Computed values

At the WC level, HfAuGeSi [P4/nmm] (remark: doubtful: it includes the strain energy of another functional's geometry) shows an energy of formation of -0.39 eV/atom. According to DFT (PBEsol), SrBaO4 [C2/m] has an energy of formation of -2.01 eV/atom.